DFT results

Mo3Ba4O10 in P2_1, No. 4 by r2SCAN -> maximum local magnetic moment 1.17 μB, magnetization 0.00 T, energy by which FM order is favored over the best competing order -22 meV per magnetic atom
YSb3Te6 in P2_1/m, No. 11 by G₀W₀@r2SCAN (with r2SCAN's spin-orbit coupling added) -> theoretical min. direct gap (G0W0, incl. SOC) 0.77 eV, theoretical minimum direct gap minus fundamental gap from G0W0 with spin-orbit coupling 0.14 eV
hexagonal perovskite Ta4Ba5O15 (10-10) by LDA -> surface energy σ 1.25 J/m2
Zr5HfN4 in C2/m, No. 12, H at an interstitial site (H_i) by r2SCAN -> binding energy E_b of one inserted H atom 0.86 eV, relaxation volume Ω_rel of an interstitial hydrogen atom -0.5 Å³, difference in total cell magnetic moment (with minus without one interstitial H atom) 0.00 μB
SnPtLa3 in Pnma, No. 62, neutral Sn vacancy defect (VSn), tin chemical potential at its upper limit by r2SCAN -> ΔE_f 2.96 eV
columbite-type V2CdO6 by r2SCAN+rVV10 -> magnetic moment 0.00 μB/atom
GaSb3O6 in Cmc2_1, No. 36 by r2SCAN -> cell volume per atom 16.1 Å³ per atom
VNdO4 (101) in I4_1/amd, No. 141 by r2SCAN (remark: 4f levels left out) -> E_vac − E_VBM 5.46 eV
NbMoO4 in Cmmm, (010) surface by r2SCAN -> surface energy σ 0.91 J/m2
V4As3 in C2/m, No. 12 by PBEsol -> theoretical band-gap energy 0.00 eV
AlGaFe (001) in Pmmm, No. 47 by r2SCAN -> surface energy σ 1.53 J/m2
Cr3Nb3N (331) in Fd-3m, No. 227 by r2SCAN+rVV10 -> surface energy σ 2.94 J/m2